gas-phase dissociative electron attachment e⁻ + MnMe(CO) → MnMe⁻ + CO | PBE0-D3(BJ)//ωB97X-D3(BJ) (remark: not checked against measurements; a structure keeps a stray imaginary mode) | thermochemical threshold energy at 0 K: 0.18 eV
dissociative electron ionisation of an isolated Fe(CO)<sub>3</sub>(PH<sub>3</sub>) molecule into Fe(CO)<sub>2</sub>(PH<sub>3</sub>)⁺, neutral CO and 2 outgoing electrons | r²SCAN-D4//ωB97X-D3(BJ) (remark: not checked against measurements; a ground state's spin is unsure) | thermochemical threshold energy at 0 K: 8.75 eV
the gas-phase dissociative ionization e⁻ + GaCl2(OCH2CF3) → GaCl(OCH2CF3) + Cl⁺ + 2 e⁻ | PBE0-D3(BJ)//ωB97X-D3(BJ) (remark: not checked against measurements) | thermochemical threshold energy at 0 K: 17.11 eV
H atom elimination from gaseous SiH<sub>2</sub>=NH upon electron capture to leave the SiH<sub>2</sub>N⁻ anion, parent molecule: silanimine | B2GP-PLYP-D3(BJ)//ωB97X-D3(BJ) (remark: not checked against measurements) | thermochemical threshold energy at 0 K: 2.82 eV
gas-phase dissociative electron attachment e⁻ + GaH2(OSiMe3) → GaH2 + OSiMe3⁻ | B2GP-PLYP-D3(BJ)//ωB97X-D3(BJ) (remark: not checked against measurements) | thermochemical threshold energy at 0 K: 1.94 eV
the gas-phase dissociative ionization e⁻ + HfH(vinyl)3 → Hf(vinyl)3 + H⁺ + 2 e⁻ | B2GP-PLYP-D3(BJ)//ωB97X-D3(BJ) (remark: not checked against measurements) | thermochemical threshold energy at 0 K: 16.88 eV
gas-phase ion-pair formation e⁻ + InHMe2 → InMe2⁺ + H⁻ + e⁻ | ωB97M-V//ωB97X-D3(BJ) (remark: not checked against measurements) | thermochemical threshold energy at 0 K: 8.10 eV
electron-impact fragmentation of LaCl<sub>3</sub>(NH<sub>3</sub>) gas into the anion LaCl<sub>3</sub>⁻ and the cation NH<sub>3</sub>⁺ | B2GP-PLYP-D3(BJ)//ωB97X-D3(BJ) (remark: not checked against measurements) | thermochemical threshold energy at 0 K: 9.87 eV
NbH<sub>4</sub> + H⁻ channel of DEA to gaseous NbH<sub>5</sub> | r²SCAN-D4//ωB97X-D3(BJ) (remark: not checked against measurements) | thermochemical threshold energy at 0 K: 1.71 eV
the gas-phase ion-pair formation e⁻ + SnH3(NiPr2) → SnH3⁻ + NiPr2⁺ (rearranged) + e⁻ | r²SCAN-D4//ωB97X-D3(BJ) (remark: not checked against measurements) | thermochemical threshold energy at 0 K: 5.61 eV
gas-phase dissociative electron attachment e⁻ + GaMe(tBu) → GaMe + tBu⁻ | CCSD(T)//ωB97X-D3(BJ) (remark: not checked against measurements) | thermochemical threshold energy at 0 K: 1.01 eV
reaction CoBr(CO)<sub>2</sub>(g) + e⁻ → CoBr(CO)(g) + CO⁺(g) + 2e⁻ | CCSD(T)//ωB97X-D3(BJ) (remark: not checked against measurements) | thermochemical threshold energy at 0 K: 14.99 eV